rock salt TiC was studied in WC, where its near-Fermi-level density of states (DOS, window half-width ≈ 0.4 eV) equals 0.159 states/eV per atom.

Within DFT-PBE, pyrite-type RhSe2 (lattice fixed to that of OsSe2) is found to have a near-Fermi-level density of states (DOS, window half-width ≈ 0.4 eV) of 0.659 states/eV per atom.

Within PBEsol+SOC, Ir is found to have a near-Fermi-level density of states (DOS, window half-width ≈ 0.4 eV) of 0.953 states/eV per atom.

Within AM05, SrPd2P2 (Fmmm, No. 69) is found to have a near-Fermi-level density of states (DOS, window half-width ≈ 0.4 eV) of 0.376 states/eV per atom.